Ga2Mg3Bi3 in Fmmm / AM05 (remark: doubtful) / N(E) within ~0.4 eV of E_F: 0.373 states/eV per atom